Simulation summary

[transition-state theory on r2SCAN+rVV10 (no better than guessing on published processes)] Ge(100)-(2×1) with H-Ge-Ge-H dimers versus OH-terminated amorphous Al2O3 (7.2 groups/nm²), initial uptake of SiH2Cl2 with no inhibitor, precursor gas at 10 Pa (remark: this method missed its lab check on sticking probabilities; first steps on ideal surfaces, not a film's selectivity; one patch of a glass that a learned potential made; the limits are for a further step that takes 1 s or no time; the slab has a lower form; this approach missed its lab check on selectivity; uptake on Al2O3 may be too high): lower bound on log10 of the ratio of the uptake rate on H-terminated Ge to that on Al2O3 at 400 °C = -14.0, lower bound on log10 of the ratio of the uptake rate on H-terminated Ge to that on Al2O3 at 500 °C = -12.5, lower bound on log10 of the ratio of the uptake rate on H-terminated Ge to that on Al2O3 at 600 °C = -11.2, upper-bound log10 relative uptake rate on H-passivated Ge with respect to Al2O3 at 400 °C = -12.0, upper-bound log10 relative uptake rate on H-passivated Ge with respect to Al2O3 at 500 °C = -10.7, upper-bound log10 relative uptake rate on H-passivated Ge with respect to Al2O3 at 600 °C = -9.6